DFT results

At the PBEsol level, the band of the rock of CH2 bonded to C and Si (mixed with the rock of CH2 bonded to two C; the lower in wavenumber of 2 such; one mode per cell) at the reacting site after the step O-H* + Si(nPr)Cl3 → O-Si(nPr)Cl2* + HCl on hydroxylated m-HfO$_2$(-111) with 2.3 terminal and 2.3 bridging OH groups per nm² (cell area 1.3 nm²) (remark: such values missed their lab check in r2SCAN+rVV10; the product may have lower forms) shows a wave number (harmonic) of 680 cm⁻¹.